Computed values

bare Ru(0001) surface relative to amorphous HfO₂ with 6.7 OH nm⁻², initial uptake of HfCl4 after the inhibitor bis(dimethylamino)dimethylsilane (100 Pa; a full layer wherever it stays), precursor pressure at the surface 10 Pa by transition-state theory on optB88-vdW//r2SCAN+rVV10 (no better than guessing on published processes) (remark: r2SCAN+rVV10 missed its lab check on sticking probabilities; first steps on ideal surfaces, not a film's selectivity; one patch of a glass that a learned potential made; the limits are for a further step that takes 1 s or no time; this approach missed its lab check on selectivity; uptake on HfO2 may be too high; uptake on Ru(0001) may be too high) -> lower limit of log10 of the uptake-rate ratio Ru(0001)/HfO₂ at 150 °C -5.0, lower limit of log10 of the uptake-rate ratio Ru(0001)/HfO₂ at 250 °C -7.3, lower limit of log10 of the uptake-rate ratio Ru(0001)/HfO₂ at 350 °C -8.3, upper end of the range of log10(rate on Ru(0001) / rate on HfO₂) for uptake at 150 °C -1.0, upper end of the range of log10(rate on Ru(0001) / rate on HfO₂) for uptake at 250 °C -1.7, upper end of the range of log10(rate on Ru(0001) / rate on HfO₂) for uptake at 350 °C -1.6